Computed values

Q: What does PBEsol give for hexagonal Ti4O2PSe [P-6m2, hexagonal]?
A: The bulk modulus K is 176 GPa.

Task: estimate the rMS-RPBEl result for Li3Zn [Fm-3m].
Answer: formation energy per atom -0.1 eV per atom